First-principles data

When Ti2IrZn in No. 63 is calculated with DFT (r2SCAN), the d(log moment)/d(log volume) is 14.1 and the bulk modulus of elasticity is 171 GPa.